First-principles data

When Na2HCl in #123 is calculated with DFT (LDA), the median of the energy distribution of optical transitions is 6.557 eV.
We ran HSE06+BSE on gamma-TeO2 in P212121 (+2% uniaxial strain along [001]) and found that its median of the energy distribution of optical transitions is 6.214 eV.
When strontium peroxide in #62 is calculated with DFT-PBEsol, the median of the energy distribution of optical transitions is 9.637 eV.
When InNbO4 in P2/c is calculated with G0W0+BSE, the median of the energy distribution of optical transitions is 8.182 eV.
When Ga6As3P2Sb in #8 (+3% uniaxial strain along [001]) is calculated with TASK, the median of the energy distribution of optical transitions is 4.034 eV.
When K2MgCl2I2 in #139 (at 1 GPa) is calculated with G0W0+BSE, the median of the energy distribution of optical transitions is 8.572 eV.
When sodium gallium telluride (NaGaTe2) in #115 is calculated with DFT-r2SCAN, the median of the energy distribution of optical transitions is 4.654 eV.
When barium bismuth oxide (Ba2Bi2O7) in #12 is calculated with DFT-r2SCAN, the median of the energy distribution of optical transitions is 6.365 eV.
When rubidium potassium niobium oxide (Rb2KNb3O9) in #156 (at 6 GPa) is calculated with DFT-r2SCAN, the median of the energy distribution of optical transitions is 6.219 eV.
We ran DFT-r2SCAN on Sn4PbCdSe6 in C2/m and found that its median of the energy distribution of optical transitions is 2.257 eV.
We ran r²SCAN-L on Y6ScInN8 in P2/m and found that its median of the energy distribution of optical transitions is 4.689 eV.
We ran DFT-r2SCAN on copper cadmium indium sulfide (CuCd2InS4) in #8 and found that its median of the energy distribution of optical transitions is 4.978 eV.
We ran DFT-r2SCAN on MgZnGa2Al2O8 in #44 (-1.5% biaxial strain in the (001) plane) and found that its median of the energy distribution of optical transitions is 12.08 eV, its E_strain is 3.883 meV atom⁻¹ and its mean in-plane normal stress in the tension-positive convention is -4.101 GPa.
We ran HSEsol on tantalum rhenium telluride (TaReTe4) in #59 and found that its median of the energy distribution of optical transitions is 3.520 eV.
We ran DFT-r2SCAN on Sr2SnO4 in P42/ncm and found that its median of the energy distribution of optical transitions is 9.412 eV.
We ran SOGGA on stannite copper zinc germanium sulfide (+3% shear strain between [001] and [100]) and found that its median of the energy distribution of optical transitions is 4.266 eV.
When zinc mercury telluride (Zn5HgTe6) in #1 is calculated with AK13, the median of the energy distribution of optical transitions is 3.599 eV.
We ran DFT-r2SCAN on LiAgAl2Sn2Se8 in #44 and found that its median of the energy distribution of optical transitions is 4.695 eV.
When potassium bismuth hafnium oxide (KBiHf2O6) in #146 is calculated with MVS, the median of the energy distribution of optical transitions is 8.076 eV.
We ran SCAN on KNiO6I in #149 and found that its median of the energy distribution of optical transitions is 4.524 eV.
We ran DFT-r2SCAN on CaSbO3 in R-3 and found that its median of the energy distribution of optical transitions is 6.509 eV.
When barium calcium titanium oxide (Ba2Ca4TiO8) in #139 (on the lattice of Ba2Sr4TiO8) is calculated with DFT-r2SCAN, the median of the energy distribution of optical transitions is 7.718 eV.
We ran DFT-r2SCAN on calcium bismuth zirconium oxide (CaBi2ZrO6) in #146 (at 8 GPa) and found that its median of the energy distribution of optical transitions is 6.786 eV.
We ran DFT-r2SCAN on Ge2TeS3 in #5 (+1% uniaxial strain along [010], other dimensions held) and found that its median of the energy distribution of optical transitions is 5.212 eV, its E_strain is 0.260 meV atom⁻¹ and its tension-positive uniaxial stress is 0.417 GPa.